- Bi2GeO5 in Cmc21, (100) biaxial strain, ε = -0.75%: DFT-PBEsol (remark: without LO-TO splitting) highest optical phonon frequency at Γ 798 1/cm
- Sc2Cu2GeSn in P3m1: SCAN DOS within ~0.2 eV of EF 0.166 states/eV per atom
- Mg-Sc-Ir-Cu compound MgScIrCu in F-43m: DFT (r2SCAN) D_calc 8.499 g/cm3, average distance from each atom to its closest neighbor 2.742 Å, lattice parameter a 6.333 Å, average nearest-neighbor distance at the 8-coordinate Cu site 2.742 Å
- Y2AsN in P4/mmm: DFT (LDA) highest Γ-point phonon frequency of the simulation cell 304.4 1/cm
- BeCuAgGeS4 in I-4: DFT (r2SCAN) directional harmonic mean hole mass ⟨1/mh*⟩⁻¹ 0.443 m0
- scandium indium nitride (Sc2InN3) in P-3m1, (0001) biaxial strain, ε = -1.2%: PBE0 computed bandgap energy 2.74 eV
- cesium silver oxide (CsAgO2) in C2/c: AK13 (remark: doubtful) conduction-band effective mass 3.00 m0
- barium iron silver oxide (Ba2FeAgO6) in Fm-3m: DFT-PBEsol (remark: not the ground state) atomic volume 12.8 Å³/atom
- Na2LaO6I in R-3: hybrid DFT (HSE06) computed direct band gap 4.629 eV
- yttrium chromium gallium carbide (YCr2Ga2C) in P4/mmm: DFT-PBEsol shear sound speed (polycrystalline) 3.930 km s⁻¹, θD from elastic constants 537.3 K
- ordered In1.5Al0.5Te3 in R3: DFT (r2SCAN) atomic volume 31.2 Å³/atom
- iridium palladium oxide (IrPdO4) in Cmmm, (001) biaxial strain, ε = +1.5%: DFT-PBEsol (remark: doubtful) atomic volume 10.9 Å³/atom